{"compound": "C17H13ClO2", "space_group": "P21", "method": "r2SCAN+rVV10", "mean electron mass [electron masses]": 3.80}
{"compound": "C4H10BrNO", "space_group": "P2_1/c", "method": "r2SCAN+rVV10", "mean electron mass [electron masses]": 1.10}
{"compound": "F5OV2", "space_group": "Pc", "method": "r2SCAN+U", "mean electron mass [electron masses]": 9.40}
{"compound": "BaDy2MnO5", "space_group": "Pnma", "method": "r2SCAN+U", "mean electron mass [electron masses]": 1.40}
{"compound": "Am2Cl8Cs5IS4", "space_group": "Immm", "method": "r2SCAN+rVV10", "mean electron mass [electron masses]": 49.00}
{"compound": "Ga7Se10", "space_group": "R32", "method": "r2SCAN+rVV10", "mean electron mass [electron masses]": 0.73}
{"compound": "KH7C3O3", "space_group": "C2/m", "method": "r2SCAN+rVV10", "mean electron mass [electron masses]": 0.96}
{"compound": "Ag3S4Ta", "space_group": "Pmn2_1", "method": "DFT (r2SCAN)", "mean electron mass [electron masses]": 1.80}
{"compound": "Bi2Cl6F3Rb3", "space_group": "P-3m1", "method": "r2SCAN+rVV10", "mean electron mass [electron masses]": 0.70}
{"compound": "Na2Cd(SeO4)2·2H2O", "space_group": "P21/c", "method": "DFT (r2SCAN)", "mean electron mass [electron masses]": 0.49}
{"compound": "AgMg2O6W", "space_group": "P1", "method": "DFT (r2SCAN)", "mean electron mass [electron masses]": 2.40}
{"compound": "ordered SrHf0.25Zr0.75O3", "space_group": "P-1", "method": "DFT (r2SCAN)", "mean electron mass [electron masses]": 0.83}
{"compound": "O6RhRuTa", "space_group": "P4_2nm", "method": "DFT (r2SCAN)", "mean electron mass [electron masses]": 6.60}
{"compound": "Br6SnV2", "space_group": "C2/m", "method": "r2SCAN+U+rVV10", "mean electron mass [electron masses]": 1.70}
{"compound": "Ag2BiLaO2S2", "space_group": "P4mm", "method": "DFT (r2SCAN)", "mean electron mass [electron masses]": 0.28}
{"compound": "C4H6HgN8", "space_group": "I4_1/a", "method": "r2SCAN+rVV10", "mean electron mass [electron masses]": 0.82}
{"compound": "Ruddlesden-Popper BaFe2La2O7", "method": "r2SCAN+U", "mean electron mass [electron masses]": 18.00}
{"compound": "Ga2MnS4", "space_group": "Pm", "method": "DFT (r2SCAN)", "mean electron mass [electron masses]": 0.67}
{"compound": "CrLa3Se6", "space_group": "Pnnm", "method": "r2SCAN+rVV10", "mean electron mass [electron masses]": 0.53}
{"compound": "KRb2S4U", "space_group": "P2/m", "method": "r2SCAN+rVV10", "mean electron mass [electron masses]": 20.00}
{"compound": "BeGeTe4Tl2", "space_group": "I-42m", "method": "r2SCAN+rVV10", "mean electron mass [electron masses]": 0.53}
{"compound": "H2KPdRb", "space_group": "I4mm", "method": "DFT (r2SCAN)", "mean electron mass [electron masses]": 0.38}
{"compound": "C11H24BrNO2", "space_group": "P-1", "method": "r2SCAN+rVV10", "mean electron mass [electron masses]": 10.00}
{"compound": "BiF8Sb", "space_group": "P2_1/m", "method": "r2SCAN+rVV10", "mean electron mass [electron masses]": 0.87}
{"compound": "B2Be2FKO6Sr", "space_group": "P6_3/m", "method": "DFT (r2SCAN)", "mean electron mass [electron masses]": 0.55}
{"compound": "FeNbMoO6", "space_group": "P42nm", "method": "r2SCAN+U", "mean electron mass [electron masses]": 3.30}
{"compound": "CaB2S4", "space_group": "Cccm", "method": "DFT (r2SCAN)", "mean electron mass [electron masses]": 0.60}
{"compound": "Bi2GeO5", "space_group": "Cmc2_1", "method": "DFT (r2SCAN)", "mean electron mass [electron masses]": 0.56}
{"compound": "CuHo2O5Sr", "space_group": "Pnma", "method": "DFT (r2SCAN)", "mean electron mass [electron masses]": 14.00}
{"compound": "Ag6O20Te4W3", "space_group": "C2/c", "method": "DFT (r2SCAN)", "mean electron mass [electron masses]": 5.90}
{"compound": "C10H14CoN4O8", "space_group": "P-1", "method": "r2SCAN+rVV10", "mean electron mass [electron masses]": 1.90}
{"compound": "C8H12MgN2O8", "space_group": "P2_1/c", "method": "r2SCAN+rVV10", "mean electron mass [electron masses]": 4.90}